{"formula": "Sc2Si3", "sg": "Fdd2", "case": "Zr substituting for Sc, 1 in 12", "xc": "r2SCAN+SOC", "remark": "doubtful: it includes the strain energy of another functional's geometry", "substitutional energy [eV]": -0.13}
{"formula": "K2MnF5", "sg": "P4/mmm", "xc": "DFT (r2SCAN)", "remark": "not the ground state", "mean atomic volume [Å³/atom]": 16.9}
{"formula": "SrIrNiSb2", "case": "thin (100)-oriented layer, ~11 Å thick, indexed on the ordered crystal's axes, outermost Ir replaced by Ru", "xc": "TM", "workfunction [eV]": 3.85}
{"formula": "BaO", "sg": "P63/mmc", "case": "(10-10) surface, thickness t = 15.6 Å", "xc": "DFT (r2SCAN)", "ionization potential [eV]": 2.90, "experimental value": "BaO (Fm-3m): ionisation energy 5 eV (photoemission threshold)"}